Simulation summary

r2SCAN+rVV10 predicts that the RuO2/o-Hf0.5Zr0.5O2/RuO2 stack in short circuit ((001)-oriented Pca2_1 film, O-terminated (100) electrodes) (8 cation planes thick, ordered alloy, rutile RuO2 strained to fit the film, abrupt single-domain model, polarization counted from cubic fluorite, with 1 O added for each outermost cation at its top interface, polarized away from the top interface, at the interface that the polarization points away from) (remark: not checked against measurements; the film reconstructed here) has an O(film)–O(electrode) contacts per unit interface area of 3.8 per nm², a min. O–O contact length, film to electrode of 1.41 Å, an O–O distance averaged over contacts spanning the film–electrode interface of 1.42 Å, an O(film)–Ru(electrode) contacts per unit interface area of 7.6 per nm², a minimum distance between O in the film and Ru in the electrode of 1.78 Å and a mean interfacial bond length between film O and electrode Ru of 1.93 Å.